Computed values

r²SCAN+rVV10 predicts that a lone Re ad-atom directly on ZrN(100), with no layer in between (non-reacted adsorption configuration) (remark: this method missed its lab check) has an adatom adsorption energy vs. free atom, sign chosen so that positive means bound of 4.21 eV.
rev-vdW-DF2 predicts that a single Ru adatom on α-cristobalite SiO2(101) with 2.4 OSiMe3 and 2.4 OH per nm² (non-reacted adsorption configuration) (remark: the same calculation in r2SCAN+rVV10 missed its lab check; rests on an intact structure that is metastable against reacting with the surface) has an adatom adsorption energy vs. free atom, sign chosen so that positive means bound of 1.07 eV.
DFT-PBEsol predicts that a single Re adatom on hydroxylated monoclinic HfO2(-111), with 2.3 terminal OH and 2.3 bridging OH per nm² (including any reaction with the surface) (remark: the same calculation in r2SCAN+rVV10 missed its lab check; may include a change of the surface itself; it reacts with the surface, and a lower structure may well be missing) has an adatom adsorption energy vs. free atom, sign chosen so that positive means bound of 2.77 eV.
r²SCAN+rVV10 predicts that one adsorbed Zn atom on an Ag(111) substrate (non-reacted adsorption configuration) (remark: this method missed its lab check) has an adatom adsorption energy vs. free atom, sign chosen so that positive means bound of 1.08 eV.
DFT-PBEsol gives a lone Nb ad-atom directly on InP(110), with no layer in between (not restricted to non-reactive adsorption) (remark: the same calculation in r2SCAN+rVV10 missed its lab check; may include a change of the surface itself; an atom lies within the surface; it reacts with the surface, and a lower structure may well be missing; the program warned about an electronic state) an adatom adsorption energy vs. free atom, sign chosen so that positive means bound of 6.48 eV.
DFT-PBEsol predicts that an isolated Pd adatom on O-covered Mo(110) (0.5 ML O in threefold hollows, 2×1 structure) (not restricted to non-reactive adsorption) (remark: the same calculation in r2SCAN+rVV10 missed its lab check; it reacts with the surface, and a lower structure may well be missing) has an adatom adsorption energy vs. free atom, sign chosen so that positive means bound of 3.94 eV.